1. a-In–Ga–Zn–O with cation ratio In:Ga:Zn = 1:1:2, Ga atom (bonded to 4 O; 3.18 Å from the defect) at two interstitial H from a split H2 (charge 0; as one H on metal and a hydroxyl; the metals nearest to either H are Zn at 1.6 Å, Zn at 2.5 Å, In at 2.6 Å, In at 2.6 Å and In at 2.8 Å): r²SCAN (remark: not checked against measurements; a learned potential made the glass; with the core hole its sign may differ) Ga 1s binding energy shift in the initial-state approximation, relative to the Ga mean in the pristine film -0.31 eV, initial-state Ga 1s core-level binding energy shift relative to the same atom in the defect-free structure 0.12 eV
2. Os2Al3 (I4/mmm), free-standing 1.34 nm diameter [100] nanowire, 32 atoms per repeat, as Al19Os13, 300 K, current along the wire: r²SCAN (remark: not checked against measurements; magnetic here, unlike the bulk, perhaps spuriously; functionals differ widely on its moments; its moments gain little, and may vanish with more k-points) ballistic conductance at E − EF = -0.2 eV 11.2 G₀, ballistic conductance at E − EF = -0.1 eV 11.5 G₀, ballistic conductance at E − EF = +0.1 eV 10.8 G₀, ballistic conductance at E − EF = +0.2 eV 11.3 G₀
3. TaN (tantalum mononitride) (Fm-3m), freestanding 1.1-nm-thick (100)-oriented thin film, 5 atomic layers: PBEsol + non-self-consistent spin-orbit coupling on rescaled r2SCAN geometries N(EF) 0.490 states/(eV atom)
4. Ge(111) whose top-layer Ge atoms each carry one H, etch step (*Ge)Si(OH)3 + H(g) → *Ge• + SiH(OH)3(g) (H• breaking the last Si-Ge back bond, from the Si side), 1.25 nm² cell: HSE06-D3(BJ)//r2SCAN+rVV10 with a ωB97M-V cluster correction (remark: r2SCAN+rVV10 missed its lab check on barriers; no saddle was found; semilocal DFT tends to lower or remove radicals' barriers) Ea,overall (largest rise from any state to a later one, incl. desorption) 0.31 eV
5. oxygen-deficient, aluminum-doped ZrO2 in the polar Pca21 structure (compensating vacancies on 3.12% of O sites, dopants on 12.5% of cation sites and filling adjacent cation layers one by one along the c axis), stress-free, Zr28Al4O62 cell, single domain, axis 1 the long one and 3 along the polarization as counted from fluorite: r2SCAN+rVV10 (remark: not checked against measurements; the polar phase is strongly distorted) stiffness tensor element c11 283 GPa, stiffness tensor element c22 370 GPa, stiffness tensor element c33 375 GPa, stiffness tensor element c23 127 GPa, stiffness tensor element c13 85 GPa, stiffness tensor element c12 118 GPa
6. h-boron nitride, C–vacancy complex (CB–VN), at the measured lattice, charge -2, atom: N with 2 B at 1.44 to 1.49 Å and 1 C at 1.85 Å, 1.3 Å from the defect: PBEsol ΔSCF on r2SCAN geometries (remark: such values missed their lab check) N 1s core-level shift relative to the perfect crystal -1.89 eV
7. aqueous-phase attack of the NH2O⁻ ion that cleaves the Si–N bond of SiF3-N(SiH3)2 (a cluster representing silicon nitride), 3 further explicit waters, etchant at 1 mol/L, associative path: LC-ωPBE-D3(BJ)/SMD//B3LYP-D4 (remark: this method missed its lab check; ωB97M-V's Si-N barriers are far below those from measured etch rates) effective activation Gibbs energy at 25 °C (maximum rise above the lowest preceding minimum, reactants included) 46.3 kJ/mol, log10 of the per-bond transition state theory rate in s⁻¹ at 25 °C in 1 M etchant 4.7
8. NbP (niobium phosphide) (I41md), freestanding 1.09-nm-thick (112)-oriented thin film, 10 atomic layers, unlike faces with the top one Nb-terminated, with 3.4 N atoms/nm² adsorbed in an ordered layer on the top face, 300 K, current along [11-1]: r²SCAN (remark: not checked against measurements; magnetic here, unlike the bulk, perhaps spuriously; functionals differ widely on its moments) Sharvin conductance per width GSh/W at a Fermi-level offset of -0.2 eV 1.29 G₀/nm, Sharvin conductance per width GSh/W at a Fermi-level offset of -0.1 eV 1.80 G₀/nm, Sharvin conductance per width GSh/W at a Fermi-level offset of +0.1 eV 2.41 G₀/nm, Sharvin conductance per width GSh/W at a Fermi-level offset of +0.2 eV 3.17 G₀/nm
9. oxygen vacancy in amorphous In–Ga–Zn–O (In:Ga:Zn = 3:2:1), 174-atom sample no. 6: DD-PBE0 + transition-state theory with r2SCAN prefactors (remark: a learned potential made the glass; not checked against measurements; corrected for the glass's own relaxation) diffusion activation energy of the defect (charge state +2, 100–400 °C) 1.82 eV, log10 of the Arrhenius prefactor of the diffusivity in cm²/s for charge +2 between 100 and 400 °C 1.2
10. the aqueous cleavage of the Hf-O bond of HfF3-OSi(OH)3 (a cluster model of a silicate of Hf) by HF2⁻, 3 further explicit waters, etchant at 1 mol/L, a path on which the metal first binds the new group: ωB97M-V/C-PCM//B3LYP-D4 (remark: this method missed its lab check; the change with temperature is unreliable; the metal has fewer neighbors than in many solids, so may react far more easily than its film; the metal may hold too few waters; ωB97M-V's barriers on metals are below measured ones; forms with a further bridge, which can be much lower, were left out) log10 of the per-bond transition state theory rate in s⁻¹ at 80 °C in 1 M etchant 6.9
11. amorphous In-Ga-Zn oxide (In:Ga:Zn = 4:1:1), Ga atom (bonded to 4 O; 2.81 Å from the defect) at interstitial H (charge +1; as a hydroxyl; nearest metals In at 2.4 Å, In at 2.6 Å, In at 2.7 Å, Ga at 2.8 Å and Ga at 2.8 Å): LAK on r2SCAN geometries (remark: such values missed their lab check; a learned potential made the glass; includes a lasting rearrangement of the glass) gallium-71 quadrupolar coupling C_Q -29.6 MHz
12. cubic Y2O3 (Ia-3), N on O's site next to Si on Y's site, charge +2, C1 symmetry, local vibrational mode: the 3rd highest of 5, mainly a stretch of O-Si: r²SCAN mode kinetic energy fraction on O at 1.68 Å from the defect Si atom (higher value of 2 such neighbors) 0.60, proportion of the vibrational mode's kinetic energy localised on the silicon of the defect 0.32, kinetic energy distribution (KED) fraction for the more weakly contributing of 2 O atoms located 1.68 Å from the defect Si 0.02, angle between ⟨111⟩ and the displacement of the defect Si atom 15 deg
13. H-covered GaAs(110) at a coverage of 1.5 H atoms/nm², starting from the clean surface, removal of one surface atom as GaH(g), 1.35 nm² cell: RPBE//r2SCAN+rVV10 (remark: not checked against measurements; an upper bound) minimum removal energy over the sites sampled, any ligands coming from the surface 2.54 eV
14. wurtzite aluminum nitride (P63mc), Be–C complex (BeAl–CN), charge +1, spin 1/2, about Cs symmetry, nucleus: N with 4 Al at 1.85 to 1.91 Å, 3.16 Å from the atom with the most spin, mean of 2 alike: r2SCAN on HSE06 geometries (remark: this charge is never the stable one) quadrupolar coupling constant CQ for nitrogen-14 -0.38 MHz, spin-up minus spin-down electron count in the atom's Voronoi cell 0.039 electrons
15. HfZrO4 (Pc), Rh on Hf's site, net spin 1 μB at charge -4 and 0 μB at charge -5, in a metastable form at charge -5: DD-r2SCAN (remark: it has rearranged away from the named sites; one charge is never the lowest (negative U); such values missed their lab check) energy released on relaxing charge state -4 from the equilibrium geometry of charge state -5 to its own 1.17 eV, HR factor, q = -4, starting at the q = -5 geometry 41, effective phonon frequency ħΩ for charge state -4 in the -4/-5 configuration coordinate diagram 24 meV, energy released on relaxing charge state -5 from the equilibrium geometry of charge state -4 to its own 1.15 eV, HR factor, q = -5, starting at the q = -4 geometry 38, effective phonon frequency ħΩ for charge state -5 in the -4/-5 configuration coordinate diagram 25 meV
16. wurtzite AlN with Mg on 16.7% of the cation sites and Ti on 16.7% of the cation sites, (0001) film at 0% biaxial strain, one quasi-random Al32Mg8Ti8N48 cell, lowest unconstrained path found for polarization reversal in 48 formula units: HSE06 on r2SCAN+rVV10 geometries (remark: not checked against measurements) ferroelectric switching barrier 65.9 meV per formula unit